Calculated properties

According to r2SCAN + SOC, ZrF4 in P-1 has a r2SCAN-calculated gap including spin-orbit effects of 6.20 eV.

According to r2SCAN + SOC, Cs4TlF5 (cesium thallium fluoride) in I4 has a r2SCAN-calculated gap including spin-orbit effects of 4.77 eV.

According to r2SCAN + SOC, Ba3WO5Br2 in Cmcm has a r2SCAN-calculated gap including spin-orbit effects of 4.07 eV.

According to r2SCAN + SOC, Cu2CdGeSeS3 in Cm has a r2SCAN-calculated gap including spin-orbit effects of 0.61 eV.

At the r2SCAN + SOC level, C14H12N2O2 in Pc shows a r2SCAN-calculated gap including spin-orbit effects of 2.28 eV.

According to r2SCAN + SOC, HgC2NH8Br3 in P2_1/m has a r2SCAN-calculated gap including spin-orbit effects of 3.00 eV.

At the r2SCAN + SOC level, Fr2KTaTe4 (francium potassium tantalum telluride) in I-42m shows a r2SCAN-calculated gap including spin-orbit effects of 1.56 eV.

According to r2SCAN + SOC, Ra2CuScO4 (radium copper scandium oxide) in P4/mmm has a r2SCAN-calculated gap including spin-orbit effects of 2.53 eV.

At the r2SCAN + SOC level, La2SbS5Br in Pnma shows a r2SCAN-calculated gap including spin-orbit effects of 1.71 eV.

According to r2SCAN + SOC, NaLa(SeO3)2 in P2_1/c has a r2SCAN-calculated gap including spin-orbit effects of 4.08 eV.

At the r2SCAN + SOC level, C11H18N8O3 in Pmn21 shows a r2SCAN-calculated gap including spin-orbit effects of 3.86 eV.

According to r2SCAN + SOC, Cs3MnZr7Cl20 (cesium manganese zirconium chloride) in R-3c has a r2SCAN-calculated gap including spin-orbit effects of 1.35 eV.

According to r2SCAN + SOC, N2O in Pnma has a r2SCAN-calculated gap including spin-orbit effects of 6.37 eV.

According to r2SCAN + SOC, Na2InAcF8 (sodium indium actinium fluoride) in P2/m has a r2SCAN-calculated gap including spin-orbit effects of 5.39 eV.

At the r2SCAN + SOC level, C18H16N4O in C2/c shows a r2SCAN-calculated gap including spin-orbit effects of 3.08 eV.

At the r2SCAN + SOC level, LiCN in Pnma shows a r2SCAN-calculated gap including spin-orbit effects of 6.12 eV.